ωB97X-D3(BJ) gives the gas-phase abstraction Pt(MeCp)(CH3)3 + F → Pt(cyclo[C(CH2)CHCHCHCH])(CH3)3 + HF a first product's Hirshfeld charge on platinum of 0.49 e, a F-H distance (new bond, second product) of 0.93 Å, a Mayer bond index for the F-H bond formed in the second product of 0.97 and a Hirshfeld charge on F in the second product of -0.22 e.